compound, symmetry, system, functional, remark, ²⁹Si isotropic hf coupling (A_xx + A_yy + A_zz)/3 [MHz], axial component b of the ²⁹Si hyperfine tensor (A∥ = a + 2b) [MHz]
diamond cubic Si, Fd-3m, "interstitial Cd, charge +1, spin 1/2, about Td symmetry, nucleus: Si with 4 Si at 2.35 to 2.46 Å and 1 Cd at 2.80 Å, 2.8 Å from the atom with the most spin, mean of 6 alike", PBEsol on HSE06 geometries, this charge is never the stable one; probably depends on the cell's size; the isotropic part lacks core polarization, -19.1, 0.19